{"compound": "Ce3NCl3", "space_group": "P21/m", "method": "r2SCAN", "ΔH_f [eV per atom]": -2.1}
{"compound": "V₃Rb₂CsF₁₂", "space_group": "P1̄", "method": "r2SCAN+U", "ΔE to next VB (same spin) [eV]": 0.04}